Calculated properties

Q: What does GGA-PBEsol give for Sb substituting for W in VWN2 (Pmm2) (1 in 8)?
A: The ΔE_sub is 4.46 eV.

Task: estimate the LAK result for C substituting for N (next to 4 Hf and 2 Ti) in Hf3TiN4 (Pm-3m) (1 in 16) (remark: doubtful: it includes the strain energy of another functional's geometry).
Answer: ΔE_sub 1.05 eV

Q: What does r²SCAN give for Ge at the Ga position (site 3 of 3) in AlAs2Ga3P2 (P1) (1 in 12)?
A: The ΔE_sub is 1.95 eV.

Task: estimate the r²SCAN result for Ga substituting for Cd in MgCdS2 (R-3m) (1 in 7).
Answer: ΔE_sub 1.11 eV